Calculated properties

- uranium zirconium sulfide (UZr₂S₆) (space group P-31m, no. 162): r²SCAN+rVV10 E above hull 50 meV/atom, cohesive energy per atom 5.79 eV per atom, density 4.64 g/cm^3, ΔH_f (incl. SOC) -1.751 eV per atom
- alpha-MnF₄: r²SCAN+U C16 1.6 GPa
- τ-Ni₂₀Al₃B₆: r²SCAN mean atomic volume 9.6 Å^3/atom
- Ga-Al compound Ga₂Al (space group C2/m, no. 12): r²SCAN partial DOS of Ga 4s states at E_F per eV and Ga atom 0.079, partial DOS of Ga 4p states at E_F per eV and Ga atom 0.26, partial DOS of Al 3p states at E_F per eV and Al atom 0.17
- Fe-Cu-Zn compound FeCu₂Zn (space group P4mm, no. 99): r²SCAN mean Bader charge on iron atoms 0.19 e, mean Bader charge on copper atoms -0.11 e, mean Bader charge on zinc atoms 0.02 e
- YbReN3 (space group C2/c): r²SCAN E_f -0.79 eV per atom
- GaAlCl4 (space group Pnna): r²SCAN+rVV10 E above hull 30 meV/atom, cohesive energy per atom 3.53 eV per atom, density 2.52 g/cm^3
- Mg2FeTa2O8 (space group C2/c): HSE largest sphere-integrated Fe moment magnitude 3.44 Bohr magnetons
- potassium copper tantalum selenide (K₂CuTaSe₄) (space group Fddd, no. 70): r²SCAN+rVV10 incompressibility 23 GPa
- Y₅PS₄ (space group I4/m, no. 87): r²SCAN incompressibility 97 GPa
- copper aluminum chloride (CuAl₂Cl₈) (space group P2₁/c, no. 14): r²SCAN+U+rVV10 copper site moment 0.59 Bohr magnetons
- AcOI (space group P4/nmm, no. 129): r²SCAN + spin-orbit coupling valence-band spin splitting 0.00 meV, VB spin-splitting coefficient α 0.00 eV Å, spin splitting of the conduction band 0.00 meV, coefficient α of the linear-in-k spin splitting in the conduction band 0.00 eV Å
- Mg3Pd2Al (space group Fd-3m): r²SCAN mean Bader charge on magnesium atoms 1.45 e, mean Bader charge on palladium atoms -2.86 e, mean Bader charge on aluminum atoms 1.36 e
- strontium chromium nickel phosphide (SrCrNiP₂) (space group I-4m2, no. 119): r²SCAN E_f -0.88 eV per atom
- Y₂MoMnSi₂C (space group Cm, no. 8): r²SCAN C46 3.5 GPa
- La12Ru6Bi (space group Im-3): r²SCAN calculated band gap with SOC 0.00 eV
- barium cobalt fluoride (BaCoF₅) (space group P2₁2₁2₁, no. 19): r²SCAN+U E above hull 0.0 meV/atom, density 4.92 g/cm^3
- WSeS (space group P-3m1, no. 164): r²SCAN+rVV10 mean atoms-in-molecules (AIM) basin volume for W 13.4 Å³, mean atoms-in-molecules (AIM) basin volume for Se 23.2 Å³, mean atoms-in-molecules (AIM) basin volume for S 21.5 Å³
- YSc2ZrN4 (space group R3m): r²SCAN reflectance at a wavelength of 450 nm 24 %, reflectance at a wavelength of 550 nm 14 %, reflectance at a wavelength of 633 nm 4 %, reflectance at a wavelength of 650 nm 5 %
- LiSrBO₃ (space group P2₁/c, no. 14): r²SCAN C11 76.8 GPa, C12 71.1 GPa, C13 41.9 GPa, C22 157 GPa, C23 56.0 GPa, C33 178 GPa
- Ca-Sc-Pt compound CaSc₃Pt₄ (space group P4/mmm, no. 123): r²SCAN interband ε_2 at 3 eV 3.9, interband ε_2 at 5 eV 14
- Mg-Au-Al compound Mg₂Au₈Al (space group Immm, no. 71): r²SCAN optical absorption per unit volume of a small spherical particle in water between 400 and 700 nm 19 μm²/μm³, optical absorption per unit volume of a small spherical particle in water between 700 and 1350 nm 2.6 μm²/μm³
- scandium magnesium titanium nitride (Sc₂MgTiN) (space group P4/mmm, no. 123): r²SCAN EFG tensor eigenvalue V_zz for Sc -5.27 ×10²¹ V/m², asymmetry parameter η of the Sc EFG tensor 0.32, Sc NQCC (absolute value) 28.0 MHz, highest-frequency Sc NQR line 5.94 MHz, EFG tensor eigenvalue V_zz for Mg -0.15 ×10²¹ V/m², asymmetry parameter η of the Mg EFG tensor 0.00
- Gd-Rh-In compound GdRhIn₂ (space group Cmcm, no. 63): r²SCAN partial DOS of Gd 5d states at E_F per eV and Gd atom 0.61, partial DOS of Gd 4f states at E_F per eV and Gd atom 0.033, partial DOS of Rh 4d states at E_F per eV and Rh atom 0.36, partial DOS of In 5s states at E_F per eV and In atom 0.049, partial DOS of In 5p states at E_F per eV and In atom 0.36